crystal; space group; system; method; remark; result
tetragonal In4 Si1 Ti5; No. 123; -; DFT-LDA; -; density of states within about 0.2 eV of the Fermi energy 0.806 states/eV per atom
WRh; Pmma; -; DFT (r2SCAN); -; Debye temperature Θ_D from the average sound velocity 426.9 K
orthorhombic In5 S3 Sb3; No. 25; -; PET-OMAD-S (machine-learned potential); -; lowest optical-branch frequency at the BZ center (negative for an imaginary mode) -36.81 cm-1
orthorhombic carbon disulfide (CS₂); No. 60; at p = 1.5 GPa; r²SCAN-L; doubtful: it includes the strain energy of another functional's geometry; ΔH relative to P42/mnm -9.61 meV per atom
hexagonal Cu4 Ge1 Si1 Zr3; No. 174; -; DFT (r2SCAN); -; ΔH_f -0.5 eV per atom
monoclinic Ba2 Ir1 La1 O6; No. 12; -; DFT (PBEsol); -; magnetization M 0.2 μ_B/atom
tetragonal strontium indium sulfide (SrIn₂S₄); No. 97; -; MVS; -; electron band mass 0.32 mₑ
rhombohedral Ag3 Sr1; No. 166; -; DFT (r2SCAN); -; "crystal density 6.807 g/cm^3; mean NN distance 2.884 Å; length of lattice vector a 4.708 Å; length of lattice vector c 15.68 Å; ⟨d⟩ from the Ag site to its 6 NNs 2.839 Å"